Simulation summary

DFT-r2SCAN gives La4NiGa (space group C2/c) an unscreened intraband plasma energy of 2.30 eV, a lowest bare plasma energy over all polarisations of 2.11 eV, a lowest bulk plasmon energy of 11.22 eV, a plasmonic quality factor −ε<sub>1</sub>/ε<sub>2</sub> at 633 nm of 0.36, a solar absorptance of an opaque sample of 36 % and a T<sub>vis</sub> of a 10 nm film of 23 %.
DFT-r2SCAN predicts that hexagonal LaAl<sub>5</sub> (space group P6/mmm) has an unscreened intraband plasma energy of 6.04 eV, a lowest bare plasma energy over all polarisations of 5.67 eV, a lowest bulk plasmon energy of 13.59 eV, a plasmonic quality factor −ε<sub>1</sub>/ε<sub>2</sub> at 633 nm of 0.52, a solar absorptance of an opaque sample of 27 % and a T<sub>vis</sub> of a 10 nm film of 14 %.
DFT-r2SCAN predicts that tetragonal HfMnGe (space group I4/mmm) has an unscreened intraband plasma energy of 3.39 eV, a lowest bare plasma energy over all polarisations of 2.49 eV, a lowest bulk plasmon energy of 17.81 eV, a solar absorptance of an opaque sample of 50 %, a T<sub>vis</sub> of a 10 nm film of 31 % and a hyperbolic bandwidth of 0.00 eV.
DFT-r2SCAN gives tetragonal HfZn<sub>2</sub>In (space group P4/mmm) an unscreened intraband plasma energy of 5.11 eV, a lowest bare plasma energy over all polarisations of 4.95 eV, a lowest bulk plasmon energy of 13.56 eV, a solar absorptance of an opaque sample of 46 %, a T<sub>vis</sub> of a 10 nm film of 19 % and a hyperbolic bandwidth of 0.00 eV.
DFT-r2SCAN gives LaYNiPd (space group Amm2) an unscreened intraband plasma energy of 4.12 eV, a lowest bare plasma energy over all polarisations of 3.25 eV, a lowest bulk plasmon energy of 11.35 eV, a plasmonic quality factor −ε<sub>1</sub>/ε<sub>2</sub> at 633 nm of 0.04, a solar absorptance of an opaque sample of 44 % and a T<sub>vis</sub> of a 10 nm film of 28 %.
DFT-r2SCAN predicts that tetragonal ordered Hf<sub>0.2</sub>Zr<sub>0.8</sub>C (space group I4/mmm) has an unscreened intraband plasma energy of 3.18 eV, a lowest bulk plasmon energy of 16.11 eV, a solar absorptance of an opaque sample of 52 %, a T<sub>vis</sub> of a 10 nm film of 32 %, a hyperbolic bandwidth of 0.00 eV and an avg. Im ε<sub>inter</sub> for λ from 800 to 2500 nm of 25.
DFT-r2SCAN predicts that Nd3Ni6Ga2 (space group Im-3m) has an unscreened intraband plasma energy of 2.02 eV, a lowest bulk plasmon energy of 13.77 eV, a plasmonic quality factor −ε<sub>1</sub>/ε<sub>2</sub> at 633 nm of 0.56, a solar absorptance of an opaque sample of 37 %, a T<sub>vis</sub> of a 10 nm film of 24 % and an avg. Im ε<sub>inter</sub> for λ from 800 to 2500 nm of 49.
DFT-r2SCAN gives tetragonal ScHfFeCo (space group P4mm) an unscreened intraband plasma energy of 3.51 eV, a lowest bare plasma energy over all polarisations of 3.35 eV, a lowest bulk plasmon energy of 15.01 eV, a solar absorptance of an opaque sample of 48 %, a T<sub>vis</sub> of a 10 nm film of 23 % and a hyperbolic bandwidth of 0.00 eV.
DFT-r2SCAN predicts that Nb<sub>2</sub>SnC MAX phase has an unscreened intraband plasma energy of 5.50 eV, a lowest bare plasma energy over all polarisations of 4.25 eV, a lowest bulk plasmon energy of 18.49 eV, a plasmonic quality factor −ε<sub>1</sub>/ε<sub>2</sub> at 633 nm of 0.18, a solar absorptance of an opaque sample of 40 % and a T<sub>vis</sub> of a 10 nm film of 31 %.
DFT-r2SCAN predicts that tetragonal LaMnSi (space group P4/nmm) has an unscreened intraband plasma energy of 1.31 eV, a lowest bare plasma energy over all polarisations of 1.09 eV, a lowest bulk plasmon energy of 14.04 eV, a solar absorptance of an opaque sample of 51 %, a T<sub>vis</sub> of a 10 nm film of 25 % and a hyperbolic bandwidth of 0.00 eV.
DFT-r2SCAN predicts that tetragonal Nb<sub>2</sub>Co<sub>2</sub>Ga (space group P4/mbm) has an unscreened intraband plasma energy of 2.53 eV, a lowest bare plasma energy over all polarisations of 2.25 eV, a lowest bulk plasmon energy of 18.03 eV, a solar absorptance of an opaque sample of 41 %, a T<sub>vis</sub> of a 10 nm film of 13 % and a hyperbolic bandwidth of 0.00 eV.
DFT-r2SCAN predicts that hexagonal ScZn<sub>4</sub>Ga (space group P6/mmm) has an unscreened intraband plasma energy of 6.48 eV, a lowest bare plasma energy over all polarisations of 5.95 eV, a lowest bulk plasmon energy of 13.49 eV, a plasmonic quality factor −ε<sub>1</sub>/ε<sub>2</sub> at 633 nm of 0.44, a solar absorptance of an opaque sample of 32 % and a T<sub>vis</sub> of a 10 nm film of 20 %.
DFT-r2SCAN predicts that BaLa2Ga6 (space group P6/mmm) has an unscreened intraband plasma energy of 2.83 eV, a lowest bare plasma energy over all polarisations of 2.63 eV, a lowest bulk plasmon energy of 11.90 eV, a solar absorptance of an opaque sample of 52 %, a T<sub>vis</sub> of a 10 nm film of 31 % and a hyperbolic bandwidth of 0.00 eV.
DFT-r2SCAN predicts that SrPd4Si4 (space group P42/nmc) has an unscreened intraband plasma energy of 3.66 eV, a lowest bare plasma energy over all polarisations of 3.47 eV, a lowest bulk plasmon energy of 16.65 eV, a solar absorptance of an opaque sample of 44 %, a T<sub>vis</sub> of a 10 nm film of 23 % and a hyperbolic bandwidth of 0.00 eV.
DFT-r2SCAN predicts that orthorhombic Hf<sub>2</sub>Zn<sub>3</sub>Al (space group Fmmm) has an unscreened intraband plasma energy of 3.83 eV, a lowest bare plasma energy over all polarisations of 3.51 eV, a lowest bulk plasmon energy of 15.86 eV, a solar absorptance of an opaque sample of 48 %, a T<sub>vis</sub> of a 10 nm film of 30 % and a hyperbolic bandwidth of 0.00 eV.
DFT-r2SCAN gives monoclinic YCu<sub>3</sub>Si<sub>2</sub> (space group C2/m) an unscreened intraband plasma energy of 4.17 eV, a lowest bare plasma energy over all polarisations of 3.50 eV, a lowest bulk plasmon energy of 16.14 eV, a plasmonic quality factor −ε<sub>1</sub>/ε<sub>2</sub> at 633 nm of 0.02, a solar absorptance of an opaque sample of 43 % and a T<sub>vis</sub> of a 10 nm film of 35 %.